First-principles data

crystal  symmetry  system  method  orientationally averaged effective hole mass (harmonic average) [mₑ]  energy difference ΔE with respect to the unstrained lattice [meV per atom]  mean in-plane normal stress in the tension-positive convention [GPa]
tetragonal ordered Ga0.25Al0.75N  I-42m  under biaxial strain of -1.5% in the (100) plane  PBE  0.624  4.370  -4.284